Calculated properties

Crystal & Symmetry & Method & Result \\
\hline
Pd3S8 & R-3 & DFT-r2SCAN & density 4.74 g/cm³; energy above competing phases 57 meV/atom; cohesive energy 3.49 eV/atom; states at Fermi level 0.39 per eV per atom \\
ScSb3Te6 & C2/c & r2SCAN+rVV10 & density 5.86 g/cm³; energy above competing phases 39 meV/atom; cohesive energy 3.18 eV/atom \\
tetragonal CoFe4V & P4/mmm & DFT-r2SCAN & density 7.78 g/cm³; energy above competing phases 20 meV/atom; cohesive energy 4.81 eV/atom; states at Fermi level 0.50 per eV per atom \\
spinel GeN4Si2 & - & DFT-r2SCAN & density 5.01 g/cm³; energy above competing phases 95 meV/atom; cohesive energy 5.44 eV/atom \\